First-principles data

* Ni$_7$Si$_3$ in C2/m, (100) face, 17.9 Å film: PBEsol WF 4.79 eV
* PdCuZnAl, (110) thin film, about 11 Å thick, with Ga for the outermost Al: HSEsol WF 4.84 eV
* La$_3$Al$_3$Si in Imm2, (010) face, 4.4 Å film: LDA WF 3.14 eV
* Sc$_2$O in I4$_1$/amd, (101) face, 11.9 Å film: r2SCAN+D3(BJ)-ATM WF 3.12 eV
* Ta3As in I-4, (100) surface, 12.9 Å film: HSE06 WF 3.59 eV
* MoReSe$_4$ in Pmmn, 2D sheet, 4 layers: MS-PBEl WF 4.13 eV
* CaSb in P6$_3$/mmc, (10$\bar{1}$0) face, 12.3 Å film: r2SCAN+SOC (remark: doubtful) WF 3.10 eV
* CrRh$_3$ in Pm$\bar{3}$m, (311) face, 6.8 Å film: SCAN+rVV10 (remark: doubtful) WF 4.63 eV